[r2SCAN with spin–orbit coupling] NaLi₂InCl₆ (R3): E_g (r2SCAN+SOC) = 4.31 eV
[r2SCAN meta-GGA] CoRh₅Pt₆ (Immm): nearest-neighbour bond length d(Rh–Pt) = 2.68 Å, nearest-neighbour bond length d(Co–Pt) = 2.70 Å, Rh–Rh nearest-neighbor distance = 2.70 Å